Co(iPr-dad)2/SiH4 thermal ALD process for CoSi on CoSi(100) with mixed Co/Si termination, doses: 10 Pa for 2 s then 100 Pa for 10 s, with 5 s purges, iPr-dad: 1,4-diisopropyl-1,4-diazabutadiene by a mean-field microkinetic model on RPBE//rev-vdW-DF2 (worse than guessing on published processes) (remark: this model missed its lab check; growth from the precursor alone may be false; the model has no sink for the precursor's carbon, so any that stays limits growth; no growth of CoSi; that may be false, as this functional puts deposition too far uphill) -> net per-cycle Co growth at 100 °C 0.00 atoms/nm², net per-cycle Si growth at 100 °C 0.00 atoms/nm², net per-cycle Co growth at 200 °C 0.00 atoms/nm², net per-cycle Si growth at 200 °C 0.00 atoms/nm², net per-cycle Co growth at 300 °C 0.00 atoms/nm², net per-cycle Si growth at 300 °C 0.00 atoms/nm²
thermal ALD, film: CoSi2, starting surface: CoSi2(111), Si-terminated, pulse sequence: Co(CO)3(NO), SiH4, H2, doses: 10 Pa for 2 s then 100 Pa for 10 s then 100 Pa for 10 s, with 5 s purges by a mean-field microkinetic model on optB88-vdW//rev-vdW-DF2 (worse than guessing on published processes) (remark: this model missed its lab check; the model has no sink for the precursor's carbon, so any that stays limits growth; no growth of CoSi2, with solid SiO2 favoured; that may be false, as this functional puts deposition too far uphill; not yet steady) -> net per-cycle Co growth at 300 °C 0.047 atoms/nm², net per-cycle Si growth at 300 °C 0.094 atoms/nm², net per-cycle Co growth at 400 °C 0.11 atoms/nm², net per-cycle Si growth at 400 °C 0.23 atoms/nm²